Within r2SCAN+DMFT at 600 K, Ba₃Nb₈HO₁₃ in Cmmm, orthorhombic (double counting: following, kelvin: 600) is found to have a magnetic ions' share of the states at the poorer edge of the gap by DMFT, taken as 0 if there is no gap or a wide band sets it of 0.00 %.